Simulation summary

| compound | space group | case | functional | remark | result |
|---|---|---|---|---|---|
| rhombohedral Sc3Ir4In | R-3m | - | r2SCAN | - | shear modulus G 94 GPa; elastic modulus (E) 241 GPa |
| monoclinic Sc2GeO5 | C2/c | - | HSE06 | - | ε_∞ 3.43; minimum optical phonon frequency at q = 0 101 cm-1; highest Γ-point phonon frequency including LO–TO splitting 881 cm-1 |
| hexagonal Laves phase HfFe2(10-10) surface | - | - | r2SCAN | - | O adsorption energy (r2SCAN) -3.225 eV |
| triclinic TiNbSbO6 | P-1 | start: r²SCAN | G₀W₀@r2SCAN | - | smallest vertical quasi-particle gap at the G₀W₀ level with an r²SCAN reference 3.93 eV; difference between the direct and fundamental band gaps (G0W0 from r2SCAN) 0.00 eV |
| monoclinic Cu2HgSnTeS3 | Cm | H_i | the study of a defect (r2SCAN, against HSE06's band edges) | - | formation energy of the defect with the Fermi level at mid-gap, under growth conditions that favour it 1.11 eV |
| orthorhombic Sr2BiO4(011) surface | Pbam | - | r2SCAN | - | surface energy γ 0.64 J m⁻² |
| tetragonal Zr4RhCu | P4/mmm | - | r2SCAN | - | volumetric mass density 7.58 g/cm³; energy above the convex hull of competing phases 25 meV/atom; cohesive energy 5.70 eV per atom; electronic density of states at the Fermi level N(E_F) 0.61 per eV per atom |
| orthorhombic Li3MgPt2 | Pmm2 | - | r2SCAN+rVV10 | - | volumetric mass density 8.44 g/cm³; energy above the convex hull of competing phases 38 meV/atom; cohesive energy 3.69 eV per atom; electronic density of states at the Fermi level N(E_F) 0.28 per eV per atom |
| monoclinic Zr16BeBC8O6 | P2/m | spin-restricted | r2SCAN | - | calculated E_gap 0.00 eV |
| hexagonal ThNiAl | P-62m | - | r2SCAN | - | shear modulus G 50 GPa; elastic modulus (E) 130 GPa |
| orthorhombic NbRe(131) surface | Cmmm | - | r2SCAN | - | work function 4.02 eV |
| Ca8Mg8(AsO4)7(PO4)F8 | C2 | - | r2SCANh | - | total magnetic moment per atom 0.00 μB/atom |
| hexagonal ZrTi2N(10-10) surface | P6_3/mmc | - | r2SCAN | - | work function 3.74 eV |
| Gd2SnI2 | P-3m1 | - | HSE06 | - | calculated E_gap 0.22 eV |
| orthorhombic HfVTc(211) surface | Imma | - | r2SCAN | - | work function 3.93 eV |
| CoAs2 | P21/c | - | r2SCAN | - | shear modulus G 104 GPa; elastic modulus (E) 252 GPa |
| monoclinic CaSnO3(001) surface | C2/m | - | r2SCAN | - | surface energy γ 0.71 J m⁻² |
| monoclinic Ba3ScSb3(001) surface | P2_1/c | - | r2SCAN | on (001), O next to Ba, H to Ba and Sb | ΔE‡_diss(H2O*, r²SCAN) 0.48 eV; r2SCAN energy of H2O fragments coadsorbed on neighboring sites -0.94 eV; TS energy for H2O bond scission calculated with the r2SCAN meta-GGA -0.551 eV |
| Sb4Se3S3 | Pmc21 | interstitial P | r2SCAN+rVV10, against HSE06's band edges | - | donor CTL below the CB minimum 0.41 eV; acceptor charge transition level referenced to the VBM 1.08 eV; depth of the deepest CTL from the closest band edge 0.65 eV |
| cubic Ta2WOs | Fm-3m | - | r2SCAN | - | total magnetic moment per atom 0.00 μB/atom |
| Ti6Ge5 | Ibam | (001) surface | LDA | - | work function 3.83 eV |
| tetragonal Y2NiAl4Ge2 | I4/mmm | - | RPA on RPBE's orbitals, for r2SCAN's lowest face | - | surface energy in the random phase approximation 1.33 J m⁻² |
| hexagonal Lu2Ni3Si | P6_3/mmc | - | r2SCAN | - | volume per atom 14.6 A^3/atom |
| monoclinic Sc4GaTe3 | P2/c | - | r2SCAN | - | volumetric mass density 5.32 g/cm³; energy above the convex hull of competing phases 29 meV/atom; cohesive energy 4.39 eV per atom; electronic density of states at the Fermi level N(E_F) 0.37 per eV per atom |
| tetragonal HfNi12Ga3(114) surface | P4/mmm | - | r2SCAN | - | H adsorption energy (r2SCAN) -0.94 eV; E_ads of CO (r2SCAN) -2.269 eV; r2SCAN adsorption energy of H relative to that of CO 1.33 eV |
| cubic Ni2GaO4 | Fd-3m | - | r2SCAN | - | volumetric mass density 6.05 g/cm³; energy above the convex hull of competing phases 14 meV/atom; cohesive energy 4.81 eV per atom; electronic density of states at the Fermi level N(E_F) 0.45 per eV per atom |
| tetragonal Sc5Pt2Bi | I4/mcm | - | r2SCAN | - | volume per atom 21.6 A^3/atom |
| monoclinic La4GeAsTe2 | P2/m | - | r2SCAN+rVV10 | - | volumetric mass density 6.22 g/cm³; energy above the convex hull of competing phases -3 meV/atom; cohesive energy 5.35 eV per atom; electronic density of states at the Fermi level N(E_F) 0.30 per eV per atom |
| orthorhombic SrYCuTe3 | Cmcm | - | HSE06 | - | calculated direct gap E_g^dir 1.52 eV; calculated band gap including spin-orbit coupling 0.97 eV |
| tetragonal Cu2BeGeS4 | I-4 | elements: metals | HSE06 | - | minimum site-exchange energy of two unlike atoms 0.67 eV |
| SiS2 | P21/c | - | GW (G₀W₀@r2SCAN) | - | calculated E_gap 4.87 eV |
| triclinic Ca32MnTi7N32 | P1 | - | r2SCANh | - | volumetric mass density 3.15 g/cm³; energy above the convex hull of competing phases 9 meV/atom |